Calculated properties

isolated slab with 6 metal-atom layers built from bulk ferroelectric Pca21 HfO<sub>2</sub> in the (001) orientation, polar c axis, 2 NH<sub>3</sub> adsorbed on each surface per 26 Å² cell, surfaces labeled by the as-cut polarization by HSE06 on r2SCAN+rVV10 geometries (remark: not checked against measurements; the film left that phase as it relaxed, and what it became depends on the search) => slab energy in excess of the bulk crystal and free NH<sub>3</sub> at 0 K, divided by the total area of both surfaces 0.573 J m⁻², energy with respect to the bulk monoclinic (P21/c) phase and isolated NH<sub>3</sub> at 0 K 228.7 meV per cation
isolated slab with 8 metal-atom layers built from bulk ferroelectric Pca21 ZrO<sub>2</sub> in the (101) orientation, polar along c, each face carrying 2 × 2 F in place of 2 O per 37 Å² by LDA on r2SCAN+rVV10 geometries (remark: not checked against measurements; includes the effect of the field from its faces' net charge; it may have no barrier to the lower form; only metastable) => surface excess energy per unit area, averaged over the top and bottom surfaces and referenced to the crystal and free HF and H<sub>2</sub>O at 0 K -0.207 J m⁻², energy with respect to the bulk monoclinic (P21/c) phase and isolated HF and H<sub>2</sub>O molecules at 0 K -19.7 meV per cation, total-energy change per oxygen atom of the bare film replaced by 2 F, with uptake of HF and release of H<sub>2</sub>O (exothermic if negative) -2.580 eV
a free-standing (011) film of 4 cation layers cut from polar orthorhombic (Pca21) Hf0.5Zr0.5O2, polar axis c, Hf and Zr in alternate planes, bare by r2SCAN on r2SCAN+rVV10 geometries (remark: not checked against measurements; includes the effect of the field from its faces' net charge; it may have no barrier to the lower form; only metastable) => slab energy in excess of the bulk crystal divided by the total area of both surfaces 1.778 J m⁻², energy difference E − E<sub>m</sub> (m: bulk monoclinic P21/c phase) 1094.6 meV per cation